Computed values

hydroxylated wurtzite ZnO(0001), with 5.6 bridging OH per nm², after replacing 3.7 OH per nm² by Br, reaction OH(surface) + 1/2 Br2(g) → Br(surface) + 1/2 O2(g) + 1/2 H2(g), 1.08 nm² cell | r²SCAN+rVV10 (remark: not checked against measurements; the polar slab has an unscreened field) | mean differential reaction energy over the range from zero to this coverage: 0.67 eV
α-Al2O3 (R-3c, no. 167), carbon atom occupying an oxygen lattice site, charge 0, spin 1, about C2 symmetry, nucleus: Al with 5 O at 1.83 to 2.06 Å and 1 C at 2.09 Å, 2.09 Å from the atom with the most spin, mean of 2 alike | DD-PBE0 on HSE06 geometries (remark: the sign means little, as η is near 1) | ²⁷Al nuclear quadrupole coupling constant (NQCC): -3.87 MHz